{"compound": "trigonal In1 N2 Sc1", "space_group": "P3m1", "system": "-4.5% [1-100] uniaxial strain, lateral dimensions fixed", "method": "DFT-PBEsol", "energy relative to the unstrained cell [meV/atom]": 22.24, "uniaxial stress, positive in tension [GPa]": -10.55}
{"compound": "2H-CuAlO2", "system": "-3% uniaxial deformation along [1-100]", "method": "PET-OMAD-S (machine-learned potential)", "energy relative to the unstrained cell [meV/atom]": 7.697, "uniaxial stress, positive in tension [GPa]": -8.395}